| Compound | Symmetry | Method | Remark | Enthalpy of mixing ΔH_mix from the P4/nmm end members BaTiN2 and BaTiP2 [meV atom⁻¹] |
|---|---|---|---|---|
| Ba4Ti4P7N | I-42m | DFT (LDA) | doubtful: it includes the strain energy of another functional's geometry | 38.90 |
| BaTiPN | P4/nmm, No. 129 | MACE-MPA-0 (machine-learned potential) | - | 117.7 |